Simulation summary

With r2SCAN, we obtain for V3Pt on BAs(110) a specific interface energy γ$_i$ of 1.09 J m⁻².